Within r²SCAN, the Nb-Ru-Ga compound Nb2Ru3Ga (No. 123) is found to have a Drude plasma energy ħΩ_p of 3.90 eV, a Fermi-surface rms average of v_F of 3.49 ×10⁵ m/s, a resistivity–mean free path product (ρλ) of 13.1 ×10⁻¹⁶ Ω m², a minimum unscreened plasma frequency of 1.42 eV, a highest plasma frequency ω_p in any direction of 4.68 eV and a ρ_0λ along the best axis of 9.32 ×10⁻¹⁶ Ω m².